Q: What does r2SCAN molecular dynamics give for one impact of a neutral 25 eV H atom on initially clean buckled-dimer Si(100)-p(2×2) with 10.2 Cl atoms added per nm² (incident along the surface normal, aim point 0.1 Å from the topmost Si, trajectory 1.85 Å from Cl (1.0 Å above the top) and 0.10 Å from a top Si, T = 0 K, at peak force on the projectile) (remark: the pseudopotentials make the closest collision's repulsion too low; one trajectory, not a mean)?
A: The distance from the projectile to the nearest Si atom is 0.70 Å, the depth of the projectile (below the host's highest atom, negative above it) is -0.67 Å and the kinetic energy of the projectile is 0.87 eV.